Simulation summary

Compound & Symmetry & System & Method & Remark & Result \\
\hline
ordered Sc₃In₀.₂₅Al₀.₇₅ & P4/mmm & Ge_Al center (site 2 of 2), 1 out of 6 & HSE06 & - & electronic density of states near the Fermi level (within about 0.4 eV) 1.132 states/eV per atom \\
RhZrMg₂ & I4/mmm & (100)-oriented surface, 8.6-Å-thick slab & HSE06 & doubtful: it includes the strain energy of another functional's geometry & E_surf 1.29 J/m^2 \\
MnCu₄Se₄ & I-42m & - & r2SCAN & - & magnetic moment per atom 0.36 μ_B/atom \\
In₃Pt₂ & P-3m1 & Mn_Pt center, 1 out of 12 & SevenNet-l3i5 (machine-learned potential) & - & substitutional energy 1.57 eV \\
NiMnS₄ & - & P_S center (next to 1 Mn and 2 Ni) in a sheet, 1 out of 24 & r2SCAN+rVV10 & - & total magnetization of the cell 19 μB; largest local magnetic moment (spin contribution) 3.076 μB \\
Sn₆GaInPt₄Sr₄ & P1 & - & r2SCAN & doubtful: it includes the strain energy of another functional's geometry & ΔH_mix relative to Sr₂Pt₂InSn₃ (Cm) and Sr₂Pt₂GaSn₃ (Cm) 1.488 meV per atom \\
Ag₆RbCsTe₄ & C2/m & - & LDA & doubtful: it includes the strain energy of another functional's geometry & E_form -0.20 eV per atom \\
InTi₃ & Pm-3n & neutral V_In center, 32-atom host supercell, Ti-rich regime & PET-MAD-S 1.6 (machine-learned potential) & - & formation energy E_f 2.38 eV \\
rock-salt InAs & Fm-3m & Nb substituting for In, 1 in 16 & r2SCAN & - & unit-cell edge length a 5.677 angstrom; mean dopant-site bond length (CN = 6) 2.688 angstrom; ΔV/V (per-atom volumes) -0.381 % \\
Pt₅Ir₄ & I4/mmm & (100)-oriented surface, 12.4-Å-thick slab & HSE06 & doubtful: it includes the strain energy of another functional's geometry & E_surf 2.26 J/m^2 \\
SrGeOSe₂ & P2₁2₁2₁ & La_Sr center, 1 out of 8 & SevenNet-l3i5 (machine-learned potential) & - & substitutional energy -0.90 eV \\
PdScY & P31m & neutral V_Pd center (9-fold site), supercell of 27 atoms & PBEsol & - & electronic density of states near the Fermi level (within about 0.4 eV) 1.164 states/eV per atom \\
YRhNiB2C & I-4m2 & - & TM & doubtful: it includes the strain energy of another functional's geometry & E_form -0.62 eV per atom \\
YMg₅ & P4/mmm & (101)-oriented surface, 16.7-Å-thick slab & PET-MAD-S 1.6 (machine-learned potential) & - & E_surf 0.91 J/m^2 \\
CrTi₂HfC₄ & P-1 & O_C center (next to 2 Cr, 1 Hf and 3 Ti), 1 out of 16 & PBEsol & - & unit-cell edge length a 3.065 angstrom; unit cell dimension b 5.274 angstrom; length of lattice vector c 5.324 angstrom; mean dopant-site bond length (CN = 6) 2.266 angstrom; ΔV/V (per-atom volumes) 0.591 % \\
Zn₂Pu & Fd-3m & - & PBEsol & - & electronic density of states near the Fermi level (within about 0.4 eV) 1.792 states/eV per atom; near-EF spin polarization 68.59 %; largest local magnetic moment (spin contribution) 5.183 μB \\